Computed values

## BN (F4̄3m, #216), Mg_B–Hᵢ pair, charge -1, spin 1/2, about C3v symmetry, nucleus: N with 4 B at 1.56 to 1.57 Å, 3.09 Å from the atom with the most spin
PBEsol on HSE06 geometries results
remark: this charge is never the stable one
isotropic hyperfine parameter A_iso of ¹⁴N: 7.57 MHz
¹⁴N anisotropic hyperfine constant b (A∥ = a + 2b): 0.17 MHz
¹⁴N nuclear quadrupole coupling constant: -0.01 MHz
net spin within the atom's Voronoi cell: 0.003 electrons

## gallium nitride (GaN), Li_Ga–Si_Ga pair, charge 0, spin 1/2, about Cs symmetry, nucleus: N with 3 Ga at 1.94 Å, with the most spin
PBEsol on HSE06 geometries results
isotropic hyperfine parameter A_iso of ¹⁴N: 16.9 MHz
¹⁴N anisotropic hyperfine constant b (A∥ = a + 2b): 24.7 MHz
¹⁴N nuclear quadrupole coupling constant: 2.13 MHz
net spin within the atom's Voronoi cell: 0.538 electrons

## wurtzite AlN (P63mc), Be on Al's site next to Mg on Al's site, charge -1, spin 1/2, about Cs symmetry, nucleus: N with 4 Al at 1.88 to 1.90 Å, 2.92 Å from the atom with the most spin, mean of 2 alike
DD-PBE0 on HSE06 geometries results
isotropic hyperfine parameter A_iso of ¹⁴N: 1.52 MHz
¹⁴N anisotropic hyperfine constant b (A∥ = a + 2b): 1.82 MHz
net spin within the atom's Voronoi cell: 0.030 electrons

## β-Si₃N₄, Hg_Si center, charge +1, spin 3/2, about C1 symmetry, nucleus: N with 2 Si at 1.71 to 1.73 Å and 1 Hg at 2.06 Å, 3.45 Å from the atom with the most spin
r2SCAN on HSE06 geometries results
remark: the ground state is unsure; in a test radical the isotropic part was over 25% off the all-electron value
isotropic hyperfine parameter A_iso of ¹⁴N: 9.96 MHz
¹⁴N anisotropic hyperfine constant b (A∥ = a + 2b): 6.85 MHz

## zircon (ZrSiO₄), Al_Si–N_O pair, charge +3, spin 1/2, about C1 symmetry, nucleus: N with 1 O at 1.16 Å, part of the defect and with the most spin
PBEsol on HSE06 geometries results
isotropic hyperfine parameter A_iso of ¹⁴N: 10.3 MHz
¹⁴N anisotropic hyperfine constant b (A∥ = a + 2b): 37.9 MHz
¹⁴N nuclear quadrupole coupling constant: 6.38 MHz
net spin within the atom's Voronoi cell: 0.663 electrons

## bixbyite In₂O₃ (Ia3̄, #206), N_O–Va_In pair, charge +1, spin 1/2, on the In site with 6 O at a mean 2.19 Å, about C1 symmetry, nucleus: N with 2 O at 1.36 to 1.37 Å, part of the defect and with the most spin
DD-PBE0 on HSE06 geometries results
remark: this charge is never the stable one
isotropic hyperfine parameter A_iso of ¹⁴N: 45.5 MHz
¹⁴N anisotropic hyperfine constant b (A∥ = a + 2b): 43.1 MHz
¹⁴N nuclear quadrupole coupling constant: 5.11 MHz
net spin within the atom's Voronoi cell: 0.709 electrons